An O atom (bonded to 2 In and 2 Zn at 1.97 to 2.19 Å) in InGaZnO4 quenched into the amorphous state at 270 K ps⁻¹ (defect-free, melt-quenched sample 5) was studied in r²SCAN (remark: such values missed their lab check; a learned potential made the glass), where its NQCC C_Q for ¹⁷O equals -1.88 MHz and its η (EFG) equals 0.45.